B13N2 (space group R-3m), at 16 GPa; r2SCAN+rVV10; DOS near EF (about ±0.4 eV): 0.172 states/eV per atom
Pd8SiGe3 (space group #187); LAK; DOS near EF (about ±0.4 eV): 0.413 states/eV per atom
Si8Ge3C3Sn2 (space group #156), +2% axial strain in the [0001] direction; GGA-PBE; DOS near EF (about ±0.4 eV): 0.236 states/eV per atom; elastic strain energy: 3.818 meV per atom; uniaxial stress σ (positive in tension): 2.936 GPa
VMo3S7Se (space group #156), -0.5% biaxial strain parallel to (0001); rev-vdW-DF2; DOS near EF (about ±0.4 eV): 0.185 states/eV per atom; spin polarization P close to the Fermi level: -14.32 %; maximum spin magnetic moment on a single atom: 0.665 Bohr magnetons; elastic strain energy: 0.789 meV per atom; avg. in-plane stress (+ = tension): -1.285 GPa